{"formula": "NaCaCrH6", "sg": "F-43m", "case": "Ni substituting for Cr, 1 in 4", "xc": "DFT (r2SCAN)", "remark": "doubtful: the moment doesn't fit the electron count, so bands are partly filled on this k-mesh", "net spin moment of the cell [μB]": 9.401, "largest spin moment on one atom [μB]": 2.177}
{"formula": "PbClBr", "sg": "Pnma", "case": "bismuth replacing lead, 1 in 8", "xc": "EV93", "net spin moment of the cell [μB]": 0.997, "largest spin moment on one atom [μB]": 0.472}
{"formula": "magnesium metavanadate", "sg": "C2/m", "case": "neutral magnesium vacancy, 54-atom cell", "xc": "DFT (r2SCAN)", "net spin moment of the cell [μB]": 2, "largest spin moment on one atom [μB]": 0.393}
{"formula": "cubic cadmium peroxide", "case": "neutral lithium at an interstitial site, 24-atom cell", "xc": "TPSS", "net spin moment of the cell [μB]": 1, "largest spin moment on one atom [μB]": 0.410}
{"formula": "MgPb2S2Se", "sg": "I4/mmm", "case": "antimony replacing selenium, 1 in 5", "xc": "r2SCAN+rVV10", "remark": "doubtful: the moment doesn't fit the electron count, so bands are partly filled on this k-mesh", "net spin moment of the cell [μB]": 0.704, "largest spin moment on one atom [μB]": 0.121}
{"formula": "tetragonal tungstia", "sg": "P4/ncc", "case": "iron replacing tungsten, 1 in 8", "xc": "DFT (PBEsol)", "remark": "doubtful: the cell isn't fully relaxed", "net spin moment of the cell [μB]": 4, "largest spin moment on one atom [μB]": 1.799}
{"formula": "Ca3NSb", "sg": "P63/mmc", "case": "tin replacing antimony, 1 in 6", "xc": "TASK", "remark": "doubtful", "net spin moment of the cell [μB]": 0.113, "largest spin moment on one atom [μB]": 0.018}
{"formula": "Zn6SSe5", "sg": "R3", "case": "gallium replacing zinc (site 4 of 4), 1 in 24", "xc": "DFT (r2SCAN)", "remark": "doubtful: the moment doesn't fit the electron count, so bands are partly filled on this k-mesh", "net spin moment of the cell [μB]": 0.750, "largest spin moment on one atom [μB]": 0.201}
{"formula": "Zn25Fe2Se27", "sg": "I-4m2", "case": "middle pair", "xc": "DFT (PBEsol)", "net spin moment of the cell [μB]": 8, "largest spin moment on one atom [μB]": 3.187}
{"formula": "high-pressure clinoenstatite (MgSiO3)", "sg": "C2/c", "case": "C substituting for O (4-fold site), 1 in 24", "xc": "r2SCAN+D3(BJ)", "net spin moment of the cell [μB]": 2, "largest spin moment on one atom [μB]": 0.978}
{"formula": "cesium chromium vanadium chloride CsCrVCl6", "sg": "P312", "case": "neutral chlorine vacancy, 27-atom cell", "xc": "SCAN+rVV10", "net spin moment of the cell [μB]": 19, "largest spin moment on one atom [μB]": 3.694}
{"formula": "nickel(II) diselenite", "sg": "C2/c", "case": "neutral oxygen vacancy (site 2 of 3), 32-atom cell", "xc": "PBEsol+U", "net spin moment of the cell [μB]": 0.000, "largest spin moment on one atom [μB]": 1.785}
{"formula": "Ga2S2Te", "sg": "I41md", "case": "arsenic replacing sulfur, 1 in 12", "xc": "DFT (r2SCAN)", "remark": "doubtful", "net spin moment of the cell [μB]": 0.333, "largest spin moment on one atom [μB]": 0.075}
{"formula": "intermetallic Ag2Cu4Al", "sg": "R3m", "case": "nickel replacing copper (site 3 of 4), 25% Ni", "xc": "BLYP", "remark": "doubtful", "net spin moment of the cell [μB]": 0.219, "largest spin moment on one atom [μB]": 0.213}
{"formula": "TiSiC2", "sg": "P-4m2", "case": "B substituting for C, 1 in 16", "xc": "N12", "net spin moment of the cell [μB]": 1, "largest spin moment on one atom [μB]": 0.241}
{"formula": "CaV2O6", "sg": "C2/m", "case": "Ta substituting for Ca, 25% Ta", "xc": "GAM", "remark": "doubtful: the moment doesn't fit the electron count, so bands are partly filled on this k-mesh", "net spin moment of the cell [μB]": 2.31, "largest spin moment on one atom [μB]": 0.569}
{"formula": "gallium selenide GaSe2", "case": "iodine replacing selenium (2-fold site) in a sheet, 1 in 48", "xc": "HSEsol", "net spin moment of the cell [μB]": 1, "largest spin moment on one atom [μB]": 0.227}
{"formula": "B3 beryllium monosulfide", "case": "bismuth replacing beryllium, 12.5% Bi", "xc": "DFT (r2SCAN)", "remark": "doubtful", "net spin moment of the cell [μB]": 0.376, "largest spin moment on one atom [μB]": 0.090}
{"formula": "rubidium palladium hydride Rb2PdH6", "sg": "Fm-3m", "case": "neutral interstitial rubidium, 36-atom cell", "xc": "DFT (PBEsol)", "remark": "doubtful", "net spin moment of the cell [μB]": 0.105, "largest spin moment on one atom [μB]": 0.010}
{"formula": "tetragonal silicon(IV) sulfide", "sg": "I-42d", "case": "iridium replacing silicon, 1 in 8", "xc": "DFT (r2SCAN)", "net spin moment of the cell [μB]": 0.999, "largest spin moment on one atom [μB]": 0.495}
{"formula": "copper(I) dicyanamide", "sg": "Cmcm", "case": "platinum replacing copper, 1 in 6", "xc": "DFT-LDA", "remark": "doubtful", "net spin moment of the cell [μB]": 0.364, "largest spin moment on one atom [μB]": 0.114}
{"formula": "ilmenite cadmium metastannate", "case": "yttrium replacing tin, 1 in 8", "xc": "DFT (PBEsol)", "net spin moment of the cell [μB]": 1, "largest spin moment on one atom [μB]": 0.088}
{"formula": "ZrTiZn4", "sg": "F-43m", "case": "neutral Zr vacancy, 24-atom cell", "xc": "r2SCAN+D3(BJ)", "remark": "doubtful", "net spin moment of the cell [μB]": 8.279}
{"formula": "silicon(IV) oxide", "sg": "P6322", "case": "palladium replacing silicon, 1 in 12", "xc": "vdW-DF-cx", "net spin moment of the cell [μB]": 2, "largest spin moment on one atom [μB]": 0.970}
{"formula": "Ge2N2O", "sg": "Cm", "case": "silver replacing germanium, 1 in 12", "xc": "DFT-LDA", "net spin moment of the cell [μB]": 0.999, "largest spin moment on one atom [μB]": 0.279}
{"formula": "SrBi2O6", "sg": "P-31m", "case": "Co substituting for Bi, 1 in 6", "xc": "DFT (PBEsol)", "net spin moment of the cell [μB]": 2, "largest spin moment on one atom [μB]": 1.181}
{"formula": "InAl6P4As3", "sg": "R3m", "case": "sulfur replacing phosphorus (site 3 of 4), 1 in 12", "xc": "PBEsol+D3", "remark": "doubtful", "net spin moment of the cell [μB]": 0.434, "largest spin moment on one atom [μB]": 0.043}
{"formula": "YC3O6H3", "sg": "R3m", "case": "bromine replacing oxygen (2-fold site), 1 in 12", "xc": "DFT (r2SCAN)", "net spin moment of the cell [μB]": 1}
{"formula": "hexagonal close-packed nickel", "case": "substitutional iridium impurity, 1 in 36", "xc": "mBEEF", "remark": "doubtful", "net spin moment of the cell [μB]": 25.42}
{"formula": "hafnium zirconium vanadium sulfide Hf2Zr2VS10", "sg": "C2/m", "case": "neutral interstitial sulfur, 30-atom cell", "xc": "HSEsol", "net spin moment of the cell [μB]": 2, "largest spin moment on one atom [μB]": 1.633}
{"formula": "barium strontium iron oxide BaSrFe2O6", "sg": "P4/mmm", "case": "neutral barium vacancy, 40-atom cell", "xc": "DFT (r2SCAN)", "remark": "doubtful: two programs disagree under PBEsol", "net spin moment of the cell [μB]": 30.98}
{"formula": "rubidium trichlorostannate", "sg": "R-3", "case": "neutral rubidium vacancy, 30-atom cell", "xc": "DFT-LDA", "net spin moment of the cell [μB]": 0.989, "largest spin moment on one atom [μB]": 0.174}